First-principles data

According to r2SCAN, the (010) surface of CoPtSi2 (Pmc21) (11.8 Å film) has an electronic DOS in a window of about ±0.2 eV centered on the Fermi energy of 0.283 states/eV per atom.
According to PBE, a sheet of Fe2SSe (P4mm) (3 layers) (remark: doubtful) has an electronic DOS in a window of about ±0.2 eV centered on the Fermi energy of 0.627 states/eV per atom.
At the PBEsol level, GaBi (P4/nmm) shows an electronic DOS in a window of about ±0.2 eV centered on the Fermi energy of 0.316 states/eV per atom and an average Fermi velocity of 6.454 10⁵ m/s.
According to LDA, the (100) face of Zr4AgCu (C2/m) (11.4 Å film) has an electronic DOS in a window of about ±0.2 eV centered on the Fermi energy of 1.431 states/eV per atom.
According to LDA, Ag3In (P-3m1) has an electronic DOS in a window of about ±0.2 eV centered on the Fermi energy of 0.284 states/eV per atom and an average Fermi velocity of 11.04 10⁵ m/s.
According to PBE, the (110) face of white tin (Sn) (10.5 Å film) (remark: doubtful) has an electronic DOS in a window of about ±0.2 eV centered on the Fermi energy of 0.642 states/eV per atom.
At the r2SCAN+rVV10 level, HfSnTe3S (Pm) (remark: doubtful) shows an electronic DOS in a window of about ±0.2 eV centered on the Fermi energy of 0.222 states/eV per atom.
At the PBE level, a film with its surfaces parallel to the (111) planes of In (about 8 Å thick, with Nb for the outermost In) (remark: doubtful) shows an electronic DOS in a window of about ±0.2 eV centered on the Fermi energy of 1.422 states/eV per atom.